monoclinic ordered In0.25Ga0.5Al0.25As0.25Sb0.75 in Cm by r2SCAN => mean distance from Ga to its 4 nearest neighbours 2.633 Å, mean distance from In to its 4 nearest neighbours 2.741 Å
monoclinic Al3GaGeAs2Se in Cm by HSE06 => mean distance from Ga to its 4 nearest neighbours 2.496 Å, mean distance from Al to its 4 nearest neighbours 2.473 Å
monoclinic ordered In0.25Ga0.75Te0.25Se0.25S0.5 in Cm by r2SCAN+D3(BJ) => mean distance from Ga to its 4 nearest neighbours 2.475 Å, mean distance from In to its 4 nearest neighbours 2.588 Å
monoclinic BaGa2O4 in C2 by PBEsol => mean distance from Ga to its 4 nearest neighbours 1.847 Å
monoclinic Al3GaSnAs2Se in Cm by HSE06 => mean distance from Ga to its 4 nearest neighbours 2.550 Å, mean distance from Al to its 4 nearest neighbours 2.525 Å
monoclinic AlGa3TiO8 in Cm by HSE06 => mean distance from Ga to its 4 nearest neighbours 1.875 Å, mean distance from Al to its 4 nearest neighbours 1.902 Å
monoclinic Al2Ga2GeAs2Se in C2 by HSE06 => mean distance from Ga to its 4 nearest neighbours 2.490 Å, mean distance from Al to its 4 nearest neighbours 2.471 Å
Al3GaSe2S2 in Pm by HSE06+D3 => mean distance from Ga to its 4 nearest neighbours 2.442 Å, mean distance from Al to its 4 nearest neighbours 2.408 Å
monoclinic InAl3Ga2N6 in Cm by r2SCAN => mean distance from Ga to its 4 nearest neighbours 1.968 Å, mean distance from Al to its 4 nearest neighbours 1.887 Å
monoclinic ordered In0.5Al0.25Ga0.25S0.5Se0.5 in Pm by HSE06+D3 => mean distance from Ga to its 4 nearest neighbours 2.432 Å, mean distance from Al to its 4 nearest neighbours 2.458 Å
monoclinic AlGa3N2PAs in Cm by r2SCAN => mean distance from Ga to its 4 nearest neighbours 2.194 Å, mean distance from Al to its 4 nearest neighbours 2.144 Å
monoclinic ordered In0.25Al0.25Ga0.5P0.25Sb0.75 in Cm by r2SCAN => mean distance from Ga to its 4 nearest neighbours 2.604 Å, mean distance from Al to its 4 nearest neighbours 2.608 Å